According to DFT-LDA, SnSiO3 [Amm2] has an E_f of -1.55 eV atom⁻¹. According to r2SCAN+D3(BJ), KScHf2O6 [Amm2, #38] has a hole effective mass m_h* harmonically averaged over directions of 1.815 m0. According to GGA-PBEsol, manganese germanium nitride [P3m1, #156] (+1% biaxial strain in the (0001) plane) (remark: not the ground state) has a density of states within about 0.2 eV of the Fermi energy of 0.563 states/eV per atom, a mean magnitude of the group velocity on the Fermi surface of 2.515 10⁵ m/s, a spin polarisation in the vicinity of the Fermi level of -23.48 % and a highest spin magnetic moment among all atomic sites of 2.410 Bohr magnetons. As measured, unstrained MnGeN2 (phase not stated) has an ordered moment of 4.8 μB (for Mn, 4.2 K). At the DFT-LDA level, WPI [P-6m2, #187] shows a lowest zone-center optical phonon frequency (negative if imaginary) of 38.55 1/cm. According to GGA-PBEsol, GaBiAl2O6 [Pm, #6] has a mean distance between the Bi site and its first-shell neighbors of 2.295 angstrom. According to PET-OMat-S (machine-learned potential), rock-salt hafnium nitride [Fm-3m, #225] (+2.4% biaxial strain in the (001) plane) has an energy difference ΔE with respect to the unstrained lattice of 22.34 meV/atom and a half-trace of the in-plane stress tensor (compression negative) of 12.07 GPa. According to GGA-PBEsol, YReSi [P4/nmm, #129] (on the lattice of YMnSi) has an average nearest-neighbor distance of 2.631 angstrom and a mean bond length between the Re site and its 4 nearest neighbours of 2.508 angstrom. At the PW91 level, rutile tungsten dioxide [P42/mnm, #136] shows a density of states within about 0.2 eV of the Fermi energy of 0.300 states/eV per atom. At the GFN1-xTB (tight binding) level, HfZr3Se8 [P-3m1] (remark: doubtful: it relaxed to a cell whose proportions differ from the given one's by over 8%) shows a lowest zone-center optical phonon frequency (negative if imaginary) of 39.14 1/cm. At the HSE06@PBE level, In3P2As [P3m1, #156] shows a computed bandgap of 1.06 eV. According to MACE-MPA-0 (machine-learned potential), TaNbC [P3m1] (P3m1 order with 50% unlike pairs) has an average volume per atom of 13.9 Å3/atom. At the RPBE level, Ni5CuSe6 [R-3, #148] shows a density of states within about 0.4 eV of the Fermi energy of 0.698 states/eV per atom.